{"formula": "ordered Ta0.5Nb0.5P", "sg": "Pm, no. 6", "xc": "DFT-PBEsol", "density of states within about 0.4 eV of the Fermi level [states/eV per atom]": 0.496, "energy of mixing from TaP and NbP in the Cmcm structure [meV/atom]": -0.882}